DFT results

| compound | case | theory | remark | log₁₀ of the reaction probability per gas-surface collision at 300 °C, without blocking by the layer |
|---|---|---|---|---|
| MoO2I2(ads) → MoO2I(ads) + I(ads) on Mo(110) at an O precoverage of 10.7 nm⁻² | 1.12 nm² cell | harmonic transition-state theory on r²SCAN+rVV10//rev-vdW-DF2 | the same calculation in rev-vdW-DF2 missed its lab check on clean surfaces' barriers; the layer has a lower arrangement that the search missed; the barrier may be far too high, as the path may not begin at the reactant's lowest pose; the layer rearranges into a higher form than its reference, and a lower one may exist; no saddle was found on the path | 0.0 |
| the reaction Ru(C6H6)(chd)* → Ru(cyclo[CH2CHCHCHCHCH])(C6H6)* + H* on Ru(0001) precovered with 1.3 chd per nm² | 1.59 nm² cell, chd: 1,3-cyclohexadiene | harmonic transition-state theory on RPBE//rev-vdW-DF2 | the search may have missed a lower arrangement of the layer; any barrier to entering the layer is left out; may be too fast, as any rise to the separated fragments isn't counted | -16.5 |